We ran rVV10 on Ga2AlBN4 [Cm] and found that its enthalpy of formation is -0.4 eV per atom.
We ran GGA-PBE on MgMnOS [Cm] and found that its enthalpy of formation is -1.4 eV per atom.